Simulation summary

With r2SCAN+rVV10, we obtain for UY3K4Se8 [R-3m, #166] a magnetic moment of 0.19 μB per atom. Calculations on BaCo2P2O8 [P-3, #147] with r2SCAN+U yield a quadrupole coupling size (Co) of 20.9 MHz, a highest NQR line (Co) of 4.48 MHz, a field gradient Vzz (P) of -0.70 ×10²¹ V/m² and a field gradient's asymmetry (P) of 0.00. Calculations on BaSb [P-62m] with r2SCAN+rVV10 yield an electron effective mass of 0.22 electron masses. With r2SCAN+rVV10, we obtain for Ba3Bi2 [I-42d] an energy above hull of 0.0 meV/atom, a cohesive energy of 3.53 eV/atom, a density of 6.08 g/cm³ and a formation energy with spin-orbit coupling of -1.165 eV/atom. With r2SCAN+rVV10, we obtain for C4HN5 [P21/c, #14] a formation energy of 0.38 eV per atom. Calculations on Au3Pt [R-3m, #166] with DFT (r2SCAN) yield an absorption of a small sphere in water (400 to 700 nm) of 22 μm²/μm³ and an absorption of a small sphere in water (700 to 1350 nm) of 3.9 μm²/μm³. Calculations on Ra2NpO10P2 [C2/m, #12] with r2SCAN+U yield a volume of 16.5 Å³ per atom. With r2SCAN+rVV10, we obtain for Ag2NaBr2Cl [Cmc21, #36] a field gradient Vzz (Na) of 0.35 ×10²¹ V/m², a field gradient's asymmetry (Na) of 0.29, a quadrupole coupling size (Na) of 0.887 MHz, a highest NQR line (Na) of 0.450 MHz, a field gradient Vzz (Ag) of 1.38 ×10²¹ V/m² and a field gradient's asymmetry (Ag) of 0.66.